Simulation summary

We ran r2SCAN+rVV10 on the reaction H2 → H* + H* on bare Cu(111) (0.88 nm² cell) (remark: not checked against measurements) and found that its reaction energy (from the separated reactants to the adsorbed products, with the surface annealed) is -0.73 eV. We ran rev-vdW-DF2 on r2SCAN+rVV10 geometries on the reaction Si-O + HF → Si-F + H-O of one molecule with one Si-O bond in p-OSG (SiCOH) with 2 CH3 per 3 Si (cell composition Si27C18O45H54) (at a typical Si–O–Si linkage of 139°, breaking bond 1.62 Å, target Si bonded to 3 O and 1 C, leaving O to 2 Si) (remark: not checked against measurements; the glass is a bond-switching model) and found that its energy of the molecule beside the bond before it reacts (relative to the free gas and the empty glass) is -0.46 eV.